compound; symmetry; system; functional; remark; result
SiCl3F* on TiSi2(131) (C54 phase, Si/Ti termination, cell with a < b < c); -; -; rev-vdW-DF2; this method missed its lab check on binding energies; "harmonic Gibbs free energy of adsorption at 10 Pa and 200 °C 0.48 eV; harmonic Gibbs free energy of adsorption at 10 Pa and 300 °C 0.73 eV; harmonic Gibbs free energy of adsorption at 10 Pa and 400 °C 0.97 eV"
RuAl; Pm-3m; Sb migration by the vacancy mechanism, starting from Sb on Ru's site and a vacancy of Ru, whose lowest pair has Sb moved to Al's site; r2SCAN; -; "net atomic charge of Sb from Bader analysis, lowest-energy state 0.11 e; magnetic moment of the antimony atom in the minimum-energy configuration 0 μB; ΔV_rel (ground state) 8.4 Å³; shortest Sb-Ru distance in the lowest-energy state 2.56 Å; shortest Sb-Al distance in the lowest-energy state 2.85 Å"